First-principles data

With r2SCAN, we obtain for iridium-193 Mössbauer spectra of CaIr₅P₂ in Immm, #71 an average Mössbauer isomer shift (IS) referenced to iridium metal of -0.41 mm/s.